First-principles data

Within r²SCAN, LiPbSb2 (P-3m1) is found to have a least plasma energy over polarisations of 8.85 eV, a share of sunlight that a flat surface absorbs of 7 %, a plasmonic quality −ε1/ε2 at 350 nm of 3.38, a reflectance at 350 nm of 82 %, a transmittance of daylight through a film 10 nm thick of 32 % and a contrast of the reflectance between polarisations at 350 nm of 7 points.
Within r²SCAN+rVV10, Rb2C6H (R-3m) is found to have a least plasma energy over polarisations of 0.91 eV, a share of sunlight that a flat surface absorbs of 50 %, a plasmonic quality −ε1/ε2 at 1064 nm of 5.52, a reflectance at 1064 nm of 64 %, a transmittance of daylight through a film 10 nm thick of 95 % and a contrast of the reflectance between polarisations at 1064 nm of 89 points.
Within r²SCAN, Ba5Cu42P10 (P4/mmm) (wavelength: 800, thickness: 10) is found to have a least plasma energy over polarisations of 2.24 eV, a ratio of the second-greatest to the greatest of the three principal plasma energies of 1, a reflectance at 800 nm of 83 %, a plasmonic quality −ε1/ε2 at 800 nm of 2.66, a lightness L* of 73 and a redness a* of 5.
Within r²SCAN+rVV10, TaNCl (Pmmn) is found to have a least plasma energy over polarisations of 0.29 eV, a share of sunlight that a flat surface absorbs of 56 %, a plasmonic quality −ε1/ε2 at 633 nm of 0.00 and a reflectance at 633 nm of 44 %.
Within r²SCAN+rVV10, PdBr2F (Immm) is found to have a least plasma energy over polarisations of 1.95 eV, a share of sunlight that a flat surface absorbs of 51 %, a plasmonic quality −ε1/ε2 at 1550 nm of 2.18, a reflectance at 1550 nm of 44 % and a contrast of the reflectance between polarisations at 1550 nm of 74 points.
CaMgBiAs (I4/mmm) was studied in r²SCAN+rVV10, where its least plasma energy over polarisations equals 0.31 eV, its share of sunlight that a flat surface absorbs equals 48 %, its plasmonic quality −ε1/ε2 at 555 nm equals 0.00, its reflectance at 555 nm equals 23 %, its transmittance of daylight through a film 10 nm thick equals 63 % and its contrast of the reflectance between polarisations at 555 nm equals 22 points.
CaIn2Sn2 (Cmmm) (wavelength: 300, thickness: 10) was studied in GGA-PBE, where its least plasma energy over polarisations equals 5.01 eV, its reflectance at 300 nm equals 70 %, its plasmonic quality −ε1/ε2 at 300 nm equals 1.51, its lightness L* equals 93, its redness a* equals -1 and its yellowness b* equals 3.
Hg2Ta2SeS3 (Pc) (wavelength: 1016, thickness: 10) was studied in r²SCAN+rVV10, where its least plasma energy over polarisations equals 0.76 eV, its ratio of the second-greatest to the greatest of the three principal plasma energies equals 0.52, its width of the clear window above the lowest plasmon equals 0.00 eV, its reflectance at 1016 nm equals 46 %, its plasmonic quality −ε1/ε2 at 1016 nm equals 0.25 and its lightness L* equals 57.
Within GGA-PBEsol, BiTh2N2 (I4/mmm) (wavelength: 633, thickness: 10) is found to have a least plasma energy over polarisations of 0.34 eV, a width of the clear window above the lowest plasmon of 0.01 eV, a reflectance at 633 nm of 23 %, a plasmonic quality −ε1/ε2 at 633 nm of 0.00, a lightness L* of 62 and a redness a* of -3.
Within GGA-PBEsol, CaCdTl4 (Cmmm) (wavelength: 300, thickness: 10) is found to have a least plasma energy over polarisations of 5.47 eV, a reflectance at 300 nm of 63 %, a plasmonic quality −ε1/ε2 at 300 nm of 1.27, a lightness L* of 92, a redness a* of -1 and a yellowness b* of 0.00.
Within r²SCAN+rVV10, NaHgSn (P63/mmc) is found to have a least plasma energy over polarisations of 3.86 eV, a share of sunlight that a flat surface absorbs of 32 %, a plasmonic quality −ε1/ε2 at 1064 nm of 0.10, a reflectance at 1064 nm of 66 %, a transmittance of daylight through a film 10 nm thick of 16 % and a contrast of the reflectance between polarisations at 1064 nm of 43 points.
Within GGA-PBEsol, SrNi2Ge2 (I4/mmm) (wavelength: 532, thickness: 10) is found to have a least plasma energy over polarisations of 4.97 eV, a reflectance at 532 nm of 41 %, a plasmonic quality −ε1/ε2 at 532 nm of 0.00, a lightness L* of 71, a redness a* of 2 and a yellowness b* of -5.
Within GGA-PBEsol, Mg3Pd4Ga (Im-3m) (wavelength: 633, thickness: 10) is found to have a least plasma energy over polarisations of 5.66 eV, a ratio of the second-greatest to the greatest of the three principal plasma energies of 1, a reflectance at 633 nm of 66 %, a plasmonic quality −ε1/ε2 at 633 nm of 1.11, a lightness L* of 79 and a redness a* of 6.
TiHO (Pmmn) was studied in r²SCAN, where its least plasma energy over polarisations equals 1.85 eV, its share of sunlight that a flat surface absorbs equals 50 %, its plasmonic quality −ε1/ε2 at 633 nm equals 0.31, its reflectance at 633 nm equals 53 %, its transmittance of daylight through a film 10 nm thick equals 74 % and its contrast of the reflectance between polarisations at 633 nm equals 69 points.
MgHfRh2 (Fm-3m) (wavelength: 633, thickness: 10) was studied in GGA-PBEsol, where its least plasma energy over polarisations equals 3.42 eV, its ratio of the second-greatest to the greatest of the three principal plasma energies equals 1, its reflectance at 633 nm equals 51 %, its plasmonic quality −ε1/ε2 at 633 nm equals 0.51, its lightness L* equals 67 and its redness a* equals 4.
Within r²SCAN+rVV10, CaIn5N2 (P-3m1) (wavelength: 633, thickness: 10) is found to have a least plasma energy over polarisations of 0.53 eV, a ratio of the second-greatest to the greatest of the three principal plasma energies of 1, a reflectance at 633 nm of 75 %, a plasmonic quality −ε1/ε2 at 633 nm of 1.34, a lightness L* of 90 and a redness a* of -1.
Within GGA-PBEsol, SrMgHg2 (Fm-3m) (wavelength: 633, thickness: 10) is found to have a least plasma energy over polarisations of 6.38 eV, a reflectance at 633 nm of 83 %, a plasmonic quality −ε1/ε2 at 633 nm of 2.43, a lightness L* of 90, a redness a* of -5 and a yellowness b* of 26.
half-Heusler MgPtSb (wavelength: 633, thickness: 10) was studied in GGA-PBEsol, where its least plasma energy over polarisations equals 6.11 eV, its reflectance at 633 nm equals 32 %, its plasmonic quality −ε1/ε2 at 633 nm equals 0.19, its lightness L* equals 56, its redness a* equals 10 and its yellowness b* equals -16.
Li8AlN (P3m1) (wavelength: 800, thickness: 10) was studied in r²SCAN, where its least plasma energy over polarisations equals 0.02 eV, its ratio of the second-greatest to the greatest of the three principal plasma energies equals 1, its reflectance at 800 nm equals 97 %, its plasmonic quality −ε1/ε2 at 800 nm equals 14.22, its lightness L* equals 98 and its redness a* equals -2.
Within GGA-PBEsol, palladium monotelluride (PdTe) (P63/mmc) (wavelength: 633, thickness: 10) is found to have a least plasma energy over polarisations of 5.16 eV.
Within GGA-PBE, BaSi3 (P63/mmc) (wavelength: 633, thickness: 10) is found to have a least plasma energy over polarisations of 2.83 eV, a reflectance at 633 nm of 53 %, a plasmonic quality −ε1/ε2 at 633 nm of 0.00, a lightness L* of 78, a redness a* of 3 and a yellowness b* of 0.00.
Within GGA-PBE, Zr3Ru2Pd (Cmmm) (wavelength: 633, thickness: 10) is found to have a least plasma energy over polarisations of 3.98 eV, a reflectance at 633 nm of 53 %, a plasmonic quality −ε1/ε2 at 633 nm of 0.01, a lightness L* of 75, a redness a* of 3 and a yellowness b* of 0.00.
Na2AuC6 (P-3m1) (wavelength: 633, thickness: 10) was studied in GGA-PBE, where its least plasma energy over polarisations equals 1.91 eV, its width of the clear window above the lowest plasmon equals 0.57 eV, its reflectance at 633 nm equals 5 %, its plasmonic quality −ε1/ε2 at 633 nm equals 0.00, its lightness L* equals 42 and its redness a* equals -2.
Within GGA-PBEsol, SrTl2In2 (I4/mmm) (wavelength: 300, thickness: 10) is found to have a least plasma energy over polarisations of 3.70 eV, a reflectance at 300 nm of 69 %, a plasmonic quality −ε1/ε2 at 300 nm of 1.35, a lightness L* of 85, a redness a* of 0.00 and a yellowness b* of -3.